Calculated properties

In5AlAs6 (P-4m2); PET-MAD-S 1.6 (machine-learned potential); formation energy from the elements -0.41 eV atom⁻¹
beta-silver(I) iodide (P63mc); GFN1-xTB (tight binding); lowest zone-center optical phonon frequency (negative if imaginary) 30.31 1/cm
Ba2ScSbO6 (Fm-3m); GGA-PBE; formation energy from the elements -2.65 eV atom⁻¹
Hf2TiGeO8 (Cm), (001) biaxial strain, ε = +0.5%; GGA-PBEsol; atomic volume 13.1 Å³ per atom